tetradymite (Bi₂STe₂), isolated sheet, 2-layer slab; PET-MAD-S 1.6+D3(BJ) (machine-learned potential); cleavage energy Ecl 0.34 J/m^2
ordered W₀.₅Mo₀.₅S₂ [Cm, No. 8], isolated sheet, 1L nanosheet; r2SCAN+D3(BJ); cleavage energy Ecl 0.45 J/m^2